When the complex formed by the B vacancy and O incorporated on the N sublattice in cubic boron nitride (No. 216) (charge +1, spin 3/2, about C3v symmetry, nucleus: B with 4 N at 1.56 to 1.57 Å, 3.81 Å from the atom with the most spin, mean of 3 alike) is calculated with HSE06 (remark: a state with opposed spins is lower; not HSE06's ground state; in a test radical the isotropic part was over 25% off the all-electron value), the isotropic component of the boron-11 hyperfine interaction is 0.71 MHz and the b(¹¹B) (A∥ = a + 2b) is 0.45 MHz.